Formula  Space group  System  Method  Remark  Result
reaction Mo(acac)3(g) + 18 N2O(g) → Mo(s) + 9 CO2(g) + 6 CO(g) + 21/2 H2(g) + 18 N2(g)  -  acac: acetylacetonate  optB88-vdW//rev-vdW-DF2  this method missed its lab check, putting depositions too far uphill  electronic reaction energy -31.66 eV; reaction free energy with each gas at 1 bar (200 °C) -51.35 eV; reaction free energy with each gas at 1 bar (300 °C) -54.78 eV; reaction free energy with each gas at 1 bar (400 °C) -58.25 eV
α-cristobalite SiO2(101) with 2.4 OSiMe3 and 2.4 OH per nm²  -  surface C atom (bonded to 3 H, and to O of the adsorbate; 1.5 Å below the adsorbate-free surface's top heavy atom) beside reacted atomic O (turned into CH3O (with CH3 from the slab, on Si)), coverage 0.61 per nm²  r2SCAN+rVV10  one of several forms of this termination; other products may be lower  bond length C-H 1.09 Å; bond length C-O (to the adsorbate) 1.43 Å
SiO₂ (amorphous, Si:OH = 6:1, model formula Si₃₆O₇₅H₆)  -  reaction Si-O + H2O → Si-OH + H-O of one molecule with one Si-O bond, at one 1.62 Å bond picked for a low product, with the attacked Si bonded to 4 O, and the leaving O to 2 Si at an angle of 152° to the bond, in the product  r2SCAN+rVV10  the glass is a bond-switching model  distance from the attacked Si to the leaving O 3.74 Å; distance from the attacked Si to the molecule's O 1.63 Å; distance from the molecule's O to the transferred H 1.58 Å; distance from the leaving O to the transferred H 0.99 Å
InGaZnO₄ in the amorphous phase  -  O atom (neighbours Ga at 1.95 Å (which has 5 O), Zn at 2.01 Å (5 O), Zn at 2.06 Å (3 O), Zn at 2.07 Å (4 O), In at 2.42 Å (6 O); 2.46 Å from the defect) at an O vacancy holding two H (charge +1; as two H on metals; the missing O was bonded to 1 Ga and 3 Zn; nearest metals Zn at 1.8 Å, Zn at 1.9 Å, Zn at 2.6 Å, Ga at 3.1 Å and In at 3.4 Å)  HSE06 on r2SCAN geometries  a learned potential made the glass; the structure isn't a minimum in HSE06; this form is never the stable one in HSE06  isotropic ¹⁷O hyperfine coupling -32.3 MHz; principal ¹⁷O hyperfine value (smallest in size) -10.1 MHz; principal ¹⁷O hyperfine value (middle in size) -10.5 MHz; principal ¹⁷O hyperfine value (largest in size) -76.2 MHz
hydroxylated monoclinic HfO₂(-111) surface (2.3 terminal OH/nm², 2.3 bridging OH/nm²)  -  S atom (bonded to H and C, and to Hf of the surface; donating an H bond to O) of intact adsorbed BuSH, adsorbed at an areal density of 0.76/nm²  HSE06 ΔSCF on r2SCAN+rVV10 geometries  its lab check passed, but had no case like this  core-level S 2p3/2 binding energy (from the vacuum level of the adsorbate-free surface, calibrated to one measured line) 168.30 eV
ZrCl4 adsorbed on bare Ru(0001)  -  coverage 0.99 per nm², intact  vdW-DF2  the same calculation in r2SCAN+rVV10 missed its lab check  adsorption energy (negative if bound) -1.50 eV
SiGe:Bi (F-43m, N_Bi = 3.7×10²⁰ cm⁻³, 1.56% of Si sites)  -  neutral dopants arranged periodically in an ordered alloy, fixed undoped r2SCAN cell, without spin-orbit interaction  TASK on r2SCAN geometries  not checked against measurements  energy of the conduction valley at L relative to the band edge (undoped host) 0.541 eV; change on doping in the energy of the conduction valley at L relative to the band edge 0.002 eV
O_Si in CoSi₂(111) (Si termination, depth 6.1 Å)  -  off-site relaxation of O  BEEF-vdW on rescaled rev-vdW-DF2 geometries  the same calculation in rev-vdW-DF2 missed its lab check on pure metals; the thin clean slab is slightly more stable with its upper planes slid; in this small cell a structure with slid planes lies lower  substitution energy (O taken from gaseous H2O minus H2, Si returned to solid Si) 2.79 eV
intermediate in the aqueous cleavage of the Ga-As bond of Ga(OH)2(H2O)-AsH2 (a cluster model of GaAs) by acid hydrolysis with H3O⁺  -  no further explicit waters, etchant at 1 mol/L, hydrolysis; at this point: with the bond whole and no new group other than water on the metal  B3LYP-D4/C-PCM  -  Ga-As distance (bond to the leaving group) 2.458 Å
Sn-substituted GaN (P63mc, Ga-site dopant fraction 2.08%, dopant density 9.2×10²⁰ cm⁻³)  -  neutral dopants arranged periodically, fixed undoped r2SCAN cell, without spin-orbit interaction  LAK on r2SCAN geometries  the same calculation in HSE06 missed its lab check  rise of the absorption edge (undoped host with as many electrons in rigid bands) 1.290 eV; optical effective mass (undoped host with as many electrons in rigid bands) 0.420 m_e; unscreened plasma energy (undoped host with as many electrons in rigid bands) 1.73 eV
P42/nmc tetragonal HfO₂ containing 6.25% lutetium and 6.25% niobium on the metal sites  -  stress-free, Hf₂₈Lu₂Nb₂O₆₄ SQS supercell, one configuration  PBEsol  not checked against measurements  shortest edge of the pseudocubic cell 5.060 Å; middle edge of the pseudocubic cell 5.070 Å; longest edge of the pseudocubic cell 5.173 Å
0°-aligned InSe bilayer with one layer shifting laterally from AbbA BccB to AbbA CaaC registry  -  compressed along the stacking direction at 0.5 GPa, stacking written bottom first, anions in caps  rev-vdW-DF2  not checked against measurements; sensitive to the choice of valence shells  sliding barrier 25.92 meV per unit cell; sliding barrier per area 1.839 meV/Å²; peak interlayer shear stress 397 MPa
β-Si₃N₄  P6₃/m  complex formed by silicon-site titanium and a nitrogen vacancy defect, charge -1, on the N site with 3 Si at 1.73 Å, atom: Si with 3 N at 1.78 to 1.81 Å, 1.6 Å from the defect  r²SCAN  the vacancy's electrons may be shared out unevenly  Bader charge of Si (ground state) 1.97 e; change in the Bader charge of Si (from the perfect crystal) -1.11 e
amorphous Ta₂O₅ with 4.7 OH/nm²  -  reaction Hf(NMe2)4 → HfC8H24N4(H2)* (in which the surface's O-H bond parts, with what it took from the surface in brackets; Hf(NMe2)4 = tetrakis(dimethylamido)hafnium), lateral cell area: 1.27 nm²  r2SCAN+rVV10  one patch of a glass that a learned potential made; the slab has a lower form  length of the new N-H bond in the product (shorter of two) 1.03 Å; length of the new N-H bond in the product (longer of two) 1.05 Å
WSi₂  I4/mmm  free-standing (101) slab, 0.59 nm thick,, 6-atomic-layer slab, Si-terminated on both sides, unrelaxed spacing of 0.99 Å to the subsurface W layer  PBEsol on rescaled r2SCAN geometries  -  density of states at the Fermi level 0.742 states/(eV atom)
4H-SiC(0001), with one OH on each top Si atom  -  etch step (*C)3Si(OH) + HF(g) → (*C)2SiF(OH) + *CH (HF breaking the Si-C back bond), 0.98 nm² cell  r2SCAN+rVV10  on the hexagonally stacked one of this polytype's two terraces  calculated gap of the thin slab with its surface states (before the step) 2.78 eV; calculated gap of the thin slab with its surface states (at the transition state) 2.75 eV; calculated gap of the thin slab with its surface states (with the products adsorbed) 2.73 eV
F dopant at the O site of amorphous In-Zn-O with cation ratio In:Zn = 1:1  -  site average, EF at the conduction-band edge, referenced to ½F₂ and ½O₂  HSE06  a learned potential made the glass; not checked against measurements; some sites trap no further electrons  formation energy (charge +1) -1.36 eV
initially clean InP(110) after adsorption of 16.3 F atoms per nm²  -  lateral cell area of 1.47 nm²  r2SCAN+rVV10  a rebuilt layer, which a real surface needn't reach; from a provisional projection  mean ICOHP of the intact back bonds to P before the modification (surface In bonded to 2 F of the added atoms) -4.58 eV; mean ICOHP of the intact back bonds to P after the modification (surface In bonded to 2 F of the added atoms) -4.39 eV
gas-phase reaction TaF5(OH2) → TaF5 + H2O  -  -  a collision-limit estimate on ωB97M(2)//PBE0-D3(BJ)  not checked against measurements  log10 of an upper bound on the high-pressure rate constant in s⁻¹ (200 °C) 6.8; log10 of an upper bound on the high-pressure rate constant in s⁻¹ (300 °C) 8.4; log10 of an upper bound on the high-pressure rate constant in s⁻¹ (400 °C) 9.6
clean Cu(111)  -  Sn atom (in Br2Sn; bonded to 2 Br, and to 3 Cu of the surface) of reacted SnBr4 (split into Br2Sn (on Cu) and 2 × Br (on Cu)), adsorbed at an areal density of 1.14/nm²  r2SCAN ΔSCF on r2SCAN+rVV10 geometries  not checked against measurements; other products may be lower  core-level Sn 3d5/2 binding-energy shift (relative to Sn bonded to 4 Br in gaseous SnBr4, after adding the adsorbate-free surface's work function) -3.91 eV; initial-state part of the Sn 3d5/2 shift (relative to Sn bonded to 4 Br in gaseous SnBr4, after adding the adsorbate-free surface's work function) -1.15 eV; final-state (screening) part of the Sn 3d5/2 shift (relative to Sn bonded to 4 Br in gaseous SnBr4, after adding the adsorbate-free surface's work function) -2.76 eV
substitutional rhenium on the tungsten sublattice of an unsupported 2H-WSe₂ monolayer at 4% tensile biaxial strain  -  -  HSE06  depends on the cell's size; such values missed their lab check  transition level above valence band (+1/0) 0.90 eV; transition level below conduction band (+1/0) 0.59 eV; transition level relative to the vacuum level (+1/0) -4.69 eV; transition level above valence band (0/-1) 1.63 eV; transition level below conduction band (0/-1) -0.15 eV; transition level relative to the vacuum level (0/-1) -3.96 eV
(0001) surface of GaN with three quarters of the outermost gallium atoms bonded to NH₂ and the remainder to NH₃  -  band of the wag of NH2 bonded to Ga (mixed with the rock of NH2 bonded to Ga; the highest in wavenumber of 3 such; 6 modes per cell), lateral cell size 1.0 nm²  PBEsol  not checked against measurements; the slab has an unscreened polarization field; rough, from few k-points  infrared intensity (per cell, summed over both in-plane directions) 550 km/mol
gas-phase silylation reaction ScBr₃ + SiH₄ → Sc(SiH₃)Br₂ + HBr  -  -  PW6B95-D3(BJ)//ωB97X-D3(BJ)  not checked against measurements  reaction enthalpy at 298 K 221.4 kJ/mol
GaAs  -  arsenic-site iodine, 1×10²⁰ cm⁻³ of defects in the +2 charge state, neglecting phonon-carrier scattering  HSE06 (partly with r2SCAN force constants) + T-matrix and Boltzmann transport  the same calculation in r2SCAN missed its lab check on dopants that give free carriers; the defect's scattering is probably a little low  mean phonon-defect scattering rate (0.5 THz) 0.048 ns⁻¹; mean phonon-defect scattering rate (1 THz) 1.1 ns⁻¹; mean phonon-defect scattering rate (1.5 THz) 14 ns⁻¹; mean phonon-defect scattering rate (2 THz) 70 ns⁻¹; mean phonon-defect scattering rate (3 THz) 46 ns⁻¹; mean phonon-defect scattering rate (4 THz) 65 ns⁻¹